Computed values

formula, case, functional, remark, "Ti interstitial/interstitialcy migration energy, [-101] direction [eV]", "Ti interstitial/interstitialcy migration energy, [1-21] direction [eV]"
Ti diffusion along the coincidence interface of Cu(111) with β-Si3N4(0001), "matched at 9:1 surface cells, rotated by 0°, Si3N4 strained by -0.3% and -0.3%", RPBE, the same calculation in r2SCAN missed its lab check; an idealized interface; may depend on the cell's width, 0.77, 0.77